Q: What does scalar-relativistic r²SCAN give for an isolated pair of neutral Be and Pd atoms (lowest electronic state found, spin-unrestricted)?
A: The total spin squared ⟨S²⟩ at an interatomic distance of 0.125 Å is 2.00, the total spin squared ⟨S²⟩ at an interatomic distance of 0.15 Å is 2.00, the total spin squared ⟨S²⟩ at an interatomic distance of 0.2 Å is 2.00, the total spin squared ⟨S²⟩ at an interatomic distance of 0.25 Å is 0.00, the total spin squared ⟨S²⟩ at an interatomic distance of 0.3 Å is 0.00 and the total spin squared ⟨S²⟩ at an interatomic distance of 0.35 Å is 0.00.

Q: What does CCSD(T)//ωB97X-D3(BJ) give for the gas-phase dissociative electron attachment e⁻ + AlH(NH2) → AlH⁻ + NH2 (remark: not checked against measurements)?
A: The thermodynamic threshold (T = 0 K) is 2.84 eV.

Task: estimate the r²SCAN with HSE06 band edges result for the point defect Zn(C) in 4H-SiC [P6₃mc] (substitutional 2b site bonded to 4 Si, mean bond length at the site 1.88 Å, chemical-potential limit that minimises the formation energy, μ_Zn − μ_Zn(elemental) = 0 eV, μ_C − μ_C(elemental) = -0.59 eV) (remark: not checked against measurements).
Answer: formation energy (charge +2, Fermi level at VBM) 4.03 eV, formation energy (charge +1, Fermi level at VBM) 5.03 eV, formation energy (charge 0, Fermi level at VBM) 6.75 eV, formation energy (charge -1, Fermi level at VBM) 9.13 eV, formation energy (charge -2, Fermi level at VBM) 12.00 eV and formation energy (EF = Eg/2) 6.60 eV

Q: What does transition-state theory on optB88-vdW//r²SCAN+rVV10 give for the reaction Ru(tmm)(CO)3 → Ru(tmm)(CO)2* + CO* (Ru(tmm)(CO)3 = tricarbonyl(trimethylenemethane)ruthenium) at a full inhibitor layer of trimethylamine (bound by NMe3 → C3H8N* + ½ H2; 3.2 per nm²), less one molecule per cell, on clean (0001) surface of ruthenium (A = 1.57 nm², P = 10 Pa) (remark: not checked against measurements; from a constrained structure, not a true saddle; the inhibitors move aside, over an unknown barrier; the top may be a constrained point on the way into the layer; with estimated vibrations)?
A: The log10 of the rate constant from the adsorbed state in s⁻¹ at 250 °C is 5.5.

Q: What does r²SCAN+rVV10 give for butanal adsorbed on amorphous Al₂O₃ with 7.2 OH/nm² (cell footprint 1.11 nm²) (remark: includes a surface proton's move; one patch of a glass that a learned potential made; the slab has a lower form)?
A: The shortest O–Al distance between the molecule and the surface (O in the molecule, Al in the surface) is 1.99 angstrom and the net Bader charge on the adsorbed molecule is 0.00 e.

Q: What does DFT (r2SCAN) give for an O atom (bonded to 1 In and 2 Ga; 3.27 Å from the defect) at an O vacancy (charge 0; the missing O was bonded to 1 In, 1 Ga and 1 Zn; nearest metals Ga at 1.5 Å, Zn at 1.6 Å, In at 2.1 Å, In at 3.2 Å and In at 3.4 Å) in In-Ga-Zn oxide (amorphous, 4:2:3 metal atomic ratio) (remark: not checked against measurements; a learned potential made the glass; with the core hole its sign may differ)?
A: The initial-state contribution to the O 1s binding energy shift from the average over O atoms in the defect-free film is -0.10 eV and the change in the atom's initial-state O 1s binding energy on introducing the defect is -0.20 eV.

Task: estimate the DFT (r2SCAN) result for Na₃Cu₄S₄ [Pbam] (r2SCAN-relaxed structure, c < a < b).
Answer: specific Sharvin conductance, (111) plane 0.307 ×10¹⁵ S/m²

Task: estimate the harmonic transition-state theory on rev-vdW-DF2 result for MoOCl₃(ads) → MoCl₃(ads) + O(ads) on tetragonal MoSi₂(110) (Mo/Si termination) (remark: this method missed its lab check on barriers; no saddle, as the path falls straight to the products).
Answer: log10(kf/s⁻¹) at 200 °C 5.0, log10(kf/s⁻¹) at 300 °C 6.3, log10(kf/s⁻¹) at 400 °C 7.3, log10 kb (s⁻¹ per site, unit coverages) at 300 °C 8.5 and log10 of the reaction probability per gas-surface collision at 300 °C 0.0

Q: What does HSE06 on r²SCAN+rVV10 geometries give for a vacancy of O at the 180° domain wall on (010) in polar orthorhombic (Pca21) Hf0.5Zr0.5O2 (with the tetragonal pattern kept and the polar layers in register, cations ordered in planes that alternate along c, at +1% biaxial strain across the polar axis, charge +2, defect at (0.25, 0.75, 0.25) of the non-polar parent's cell, 3-fold O site, one defect per 53 Å² of wall) (remark: not checked against measurements; the periodic cell distorts the wall's potential step; the wall slides freely from some places; the wall is held partway through a step, so it depends on the defects' spacing; uncorrected for its images' field, which can attract the wall)?
A: The defect–wall interaction energy, with attraction counted as positive is 0.451 eV.

Q: What does r²SCAN+rVV10 give for the band of the twist of SiH2 bonded to two Si (mixed with the rock of SiH3 bonded to Si; one mode per cell) at the reacting site after the step Si2H6(g) → Si2H5* + H* (at two bonded surface atoms (bare Si and bare Si)) on otherwise H-terminated Si(110) (cell covering 1.3 square nanometres) (remark: the product may have lower forms)?
A: The relative weight of the specified vibration in the band is 68 %.

Q: What does r²SCAN ΔSCF give for an O atom (neighbours Ga at 1.87 Å (which has 4 O), In at 2.07 Å (5 O), In at 2.14 Å (5 O); 2.31 Å from the defect) at an O vacancy holding one H (charge +1; as H on metal; the missing O was bonded to 2 In and 1 Ga; nearest metals Ga at 1.9 Å, In at 2.1 Å, In at 2.5 Å, Ga at 3.5 Å and In at 3.5 Å) in a-InGaZnO₄ (cooling rate 270 K/ps) (remark: not checked against measurements; a learned potential made the glass; without the cell's charged background, about 0.2 eV higher per unit of positive charge)?
A: The XPS chemical shift ΔEb of the O 1s level relative to its mean in the defect-free film is 0.53 eV.

Task: estimate the r²SCAN-D4//PBE0-D3(BJ) result for the gas-phase reaction GaMe2(OEt) → GaMe2(OH) + C2H4 (remark: not checked against measurements).
Answer: Δ‡H at 298 K (one step) 246.5 kJ mol⁻¹

Q: What does r²SCAN+rVV10 give for the etch step (*CH2)SiF2(CH3) + HF(g) + NH3(g) → *CH3 + NH3(g) + SiF3(CH3)(g) (HF breaking the last Si-C back bond, with NH3 as the proton's relay) on α-cristobalite SiO₂(101) slab terminated by 4.9 single Si–OH groups per nm² of surface (computational cell spanning 1.63 nm² in the surface plane) (remark: not checked against measurements)?
A: The ΔE_rxn with reactants and products at infinite separation is -1.19 eV, the ΔE (separated reactants → adsorbed products) is -2.18 eV and the ΔE_des for removal of both gas-phase products is 0.99 eV.

Task: estimate the rev-vdW-DF2 result for the reaction CH2CHCHC* → CHCHCHC* + H* on Si-terminated ZrSi2(021) (axes c < a < b).
Answer: r(C···H) of the scissile bond in the transition structure 1.79 angstrom, ν‡ (magnitude of the imaginary frequency, fixed slab) 904 cm^-1, Q_ads^TS (Bader, net) -2.43 e and ZPE correction to the forward barrier -0.16 eV

Task: estimate the TASK on r²SCAN geometries result for Si (Fd-3m) with As on 0.463% of the Si sites (2.3×10²⁰ cm⁻³) (periodic array of neutral dopants, at the undoped r2SCAN lattice, no spin-orbit coupling) (remark: not checked against measurements).
Answer: height of the Fermi level above the conduction band bottom 0.124 eV

Q: What does ωB97M-V//ωB97X-D3(BJ) give for the gas-phase dissociative electron attachment e⁻ + GaCl2(NEt2) → GaCl(NEt2)⁻ + Cl (remark: not checked against measurements)?
A: The thermodynamic threshold (T = 0 K) is 1.95 eV.

Q: What does HSE06-D3(BJ)//r²SCAN+rVV10 give for the reaction Ru(tmm)(CO)3 → Ru(tmm)(CO)2* + CO (Ru(tmm)(CO)3 = tricarbonyl(trimethylenemethane)ruthenium) at a full inhibitor layer of butylphosphonic acid (bound by BuPO3H2 + OH* → PC4H10O3* + H2O; 3.4 per nm²) on amorphous TiO2 with 4.1 OH per nm² (1.46 nm² cell) (remark: not checked against measurements; one patch of a glass that a learned potential made)?
A: The TS energy relative to separated reactants is 1.71 eV, the surface reaction barrier starting from the adsorbed state is 2.46 eV, the ETS(inhibited) − ETS(uninhibited), each at its best site is 0.90 eV, the reaction energy with the products still adsorbed, referenced to the separated reactants is 1.11 eV and the reaction energy between isolated reactants and isolated products is 1.26 eV.

Task: estimate the LAK on r²SCAN geometries result for an O atom (bonded to 2 Ga and 2 Zn; 3.12 Å from the defect) at an O vacancy holding one H (charge -1; as H on metal; the missing O was bonded to 2 Ga and 2 Zn; nearest metals Ga at 1.3 Å, Zn at 1.8 Å, Zn at 2.1 Å, Zn at 3.2 Å and Zn at 3.4 Å) in amorphous Ga-Zn oxide (Ga:Zn = 1:1) (remark: such values missed their lab check; a learned potential made the glass; metals trap two of the electrons, and in HSE06 such forms are almost never as stable as charge +1).
Answer: nuclear quadrupole coupling constant C_Q of ¹⁷O -1.83 MHz

Q: What does r²SCAN+rVV10//rev-vdW-DF2 give for ZrBr₃ [P6₃/mcm] (remark: not checked against measurements; has imaginary modes; open d shells are described poorly without a U)?
A: The ΔfG at T = 200 °C, harmonic, referenced to Zr(s) + Br₂(g) at p(Br₂) = 1 bar is -1.519 eV/atom, the ΔfG at T = 300 °C, harmonic, referenced to Zr(s) + Br₂(g) at p(Br₂) = 1 bar is -1.462 eV/atom and the ΔfG at T = 400 °C, harmonic, referenced to Zr(s) + Br₂(g) at p(Br₂) = 1 bar is -1.405 eV/atom.

Q: What does DFT-PBEsol give for Al cluster with 6 atoms on Ir(111) (not reacted with the substrate) (remark: the same calculation in r2SCAN+rVV10 missed its lab check)?
A: The energy of the heaped or upright form less the flat-lying form is 1.89 eV.

Q: What does LAK on r²SCAN geometries give for an O atom (bonded to 1 In and 2 Ga at 1.85 to 2.14 Å) in In-Ga-Zn oxide (amorphous, 1:2:1 metal atomic ratio) (non-defective cell, melt-quench realization 4) (remark: such values missed their lab check; a learned potential made the glass)?
A: The nuclear quadrupole coupling constant C_Q of ¹⁷O is 4.56 MHz.

Q: What does PBE0-D3(BJ)//ωB97X-D3(BJ) give for the gas-phase dissociative electron attachment e⁻ + Ir(MeCp)(C4H6) → Ir(C4H6)⁻ + MeCp (ligand: butadiene) (remark: not checked against measurements)?
A: The thermodynamic threshold (T = 0 K) is 4.36 eV.

Q: What does ωB97M-V on a saddle from the learned potential OrbMol-v2 give for the gas-phase oxidative addition Ru(CH2CHCHCH2)(CO)2 + H2 → RuH2(CH2CHCHCH2)(CO)2 (remark: not checked against measurements; DFT didn't confirm this saddle)?
A: The transition-state energy without ZPE or thermal corrections vs. the free reactants (singlet route, step 2 of 2) is -68.4 kJ mol⁻¹.

Q: What does r²SCAN+rVV10 give for the reaction Si-O + HBr → Si-Br + H-O of one molecule with one Si-O bond in amorphous Si2N2O (at one 1.64 Å bond picked as typical, with the attacked Si bonded to 1 O and 3 N, and the leaving O to 2 Si at an angle of 126° to the bond) (remark: not checked against measurements; a learned potential made the glass)?
A: The pre-reactive complex energy relative to the separated reactants (free molecule and empty glass) is 0.25 eV.